According to r2SCAN+D3(BJ), monoclinic Rb6H4ClF in C2/m has a calculated minimum vertical band gap of 3.712 eV.
According to PET-MAD-S 1.6 (machine-learned potential), orthorhombic WAlS4 in Cmmm has a cell volume per atom of 18.8 Å3/atom.